DD-PBE0 run on beta-gallium monoselenide, vanadium dopant on a Ga site, substituted fraction x = 1/16 finished: calculated widest DOS gap near the Fermi level EF = 1.426 eV, calculated gap between the highest occupied and lowest unoccupied levels = 1.426 eV, total spin moment per cell = 2 μB, largest atomic spin magnetic moment = 1.972 μB [observed: undoped GaSe (hexagonal, P63/mmc): band gap 2.04 eV]
B3PW91 run on stannite Cu₂HgSnSe₄, Ag dopant on a Cu site, substituted fraction x = 1/8 finished: calculated widest DOS gap near the Fermi level EF = 0.484 eV, calculated gap between the highest occupied and lowest unoccupied levels = 0.484 eV [observed: undoped Cu2HgSnSe4 (tetragonal, I-42m): band gap 0.17 eV]
DFT (PBEsol) run on KCuS [P6₃/mmc], Ba dopant on a K site, substituted fraction x = 1/8 finished: calculated widest DOS gap near the Fermi level EF = 0.515 eV, calculated gap between the highest occupied and lowest unoccupied levels = 0.000 eV
HSE06 hybrid DFT run on RbLiCl₂ [P4/nmm] finished: calculated widest DOS gap near the Fermi level EF = 6.236 eV, calculated gap between the highest occupied and lowest unoccupied levels = 6.236 eV
HSE06 hybrid DFT run on stannite-type copper zinc tin selenide, Cd dopant on a Cu site, substituted fraction x = 1/8 (remark: doubtful) finished: calculated widest DOS gap near the Fermi level EF = 0.425 eV [observed: undoped Cu2ZnSnSe4 (I-4): band gap 1.04 eV]
HSE06 hybrid DFT run on wolframite-type scandium orthotantalate [P2/c] finished: calculated widest DOS gap near the Fermi level EF = 5.793 eV, calculated gap between the highest occupied and lowest unoccupied levels = 5.793 eV
HSE06+D3(BJ) run on In7GaSe4S4 [P3m1], I substituting for S (site 2 of 4), 1 in 12 finished: calculated widest DOS gap near the Fermi level EF = 1.171 eV, calculated gap between the highest occupied and lowest unoccupied levels = 0.000 eV
HSE06 hybrid DFT run on MgCd₅SeTe₅ [Pm], As dopant on a Te site (site 1 of 5), substituted fraction x = 1/10 (remark: doubtful: the run may have ended in a false, metastable or unconverged electronic or spin state) finished: calculated widest DOS gap near the Fermi level EF = 1.382 eV, calculated gap between the highest occupied and lowest unoccupied levels = 0.000 eV
HSE06 hybrid DFT run on CaLaCuSSe₂ [Cmcm], neutral La-site vacancy, simulation box of 36 atoms (remark: doubtful: the run may have ended in a false, metastable or unconverged electronic or spin state) finished: calculated widest DOS gap near the Fermi level EF = 1.634 eV, calculated gap between the highest occupied and lowest unoccupied levels = 0.000 eV
r2SCAN+D3(BJ)-ATM run on LiHg₂AlSe₄ [I-4], Zn dopant on a Hg site (site 1 of 2), substituted fraction x = 1/10 finished: calculated widest DOS gap near the Fermi level EF = 1.456 eV, calculated gap between the highest occupied and lowest unoccupied levels = 1.456 eV
PBE0 run on CaGa₄O₇ [C2/c], W dopant on a Ga site (site 2 of 2), substituted fraction x = 1/8 finished: calculated widest DOS gap near the Fermi level EF = 3.187 eV, calculated gap between the highest occupied and lowest unoccupied levels = 1.967 eV, total spin moment per cell = 1 μB, largest atomic spin magnetic moment = 0.463 μB
HSE06 hybrid DFT run on Hg₂STe [I-42d], neutral F interstitial, simulation box of 32 atoms finished: calculated widest DOS gap near the Fermi level EF = 0.438 eV, calculated gap between the highest occupied and lowest unoccupied levels = 0.000 eV